We ran PBEsol on orthorhombic Bi$_3$InAg$_2$ [#38] (+1.5% (001) biaxial strain) and found that its volume per atom is 25.7 Å³ per atom. We ran PBEsol on Cu4Ge2TeSSe4 [Cm] (-2% biaxial strain in the (010) plane) and found that its E(ε) − E(0) is 6.881 meV per atom and its average in-plane normal stress (+ tensile, − compressive) is -2.507 GPa. When triclinic C$_6$H$_{10}$Cl$_4$N$_4$Pd [#2] (at p = 1.5 GPa) is calculated with optB88-vdW, the theoretical min. direct gap is 1.895 eV. When B4P2AsSb [P3m1] is calculated with optPBE-vdW, the elastic-constant Debye temperature T$_D$ is 702.3 K. When hexagonal Ga$_2$La [#191] (-1.2% (11$\bar{2}$0) biaxial strain) is calculated with PET-MAD-S 1.6 (machine-learned potential) (remark: without LO-TO splitting), the highest-frequency Γ mode without LO–TO splitting is 226 cm-1. When tetragonal CoTi$_2$ [#139] (+2.4% uniaxial strain parallel to [110]) is calculated with HSE03, the density of states N(E) averaged over approximately E$_F$ ± 0.2 eV is 0.611 states/eV per atom, the spin polarisation near the Fermi level is 15.28 %, the largest on-site spin moment is 1.683 μ_B, the E(ε) − E(0) is 5.229 meV per atom and the σ (uniaxial, tension positive) is 4.543 GPa. When IrGe [P63/mmc] is calculated with MVS, the density of states N(E) averaged over approximately E$_F$ ± 0.2 eV is 0.333 states/eV per atom and the average band velocity magnitude at E$_F$ is 8.580 10⁵ m/s. When orthorhombic SnCu$_2$BaS$_4$ [#23] is calculated with WC, the theoretical electronic band gap is 0.84 eV. When SnCu2BaS4 (P31) is measured, the band gap is 1.95 eV. We ran WC on SnGeS4 [P-42c] (on the lattice of SnGeSe4) and found that its theoretical min. direct gap is 1.162 eV. We ran PET-OMat-S (machine-learned potential) on Sc4TiMnCo6 [P-3m1] and found that its formation enthalpy is -0.33 eV/atom. We ran HSE06+D3 on trigonal S [#154] (+1.5% uniaxial strain parallel to [0001]) and found that its ⟨ε$_⊥$⟩ is -0.242 %. When rhombohedral ordered Hf$_{0.75}$Zr$_{0.25}$Fe$_2$ [#160] is calculated with r2SCAN, the volume per atom is 14.6 Å³ per atom. We ran rSCAN on orthorhombic CoB [#62] (remark: doubtful: the average over energy may be far from the value at the Fermi level itself, and can even change the other way) and found that its density of states N(E) averaged over approximately E$_F$ ± 0.2 eV is 0.192 states/eV per atom. When In6GaAs7 [R3] is calculated with SevenNet-l3i5+D3(BJ) (machine-learned potential), the lowest optical phonon frequency at Γ (imaginary shown as negative) is 52.18 cm-1. When cubic HgAgCr$_4$Se$_8$ [#216] (AFM ↑↑↓↓) is calculated with WC, the largest on-site spin moment is 3.008 μ_B and the E − E(FM start) is 92.66 meV per Cr atom. We ran r2SCAN on W3Pb [Pm-3n] (+1.5% biaxial strain in the (111) plane) and found that its volume per atom is 17.5 Å³ per atom.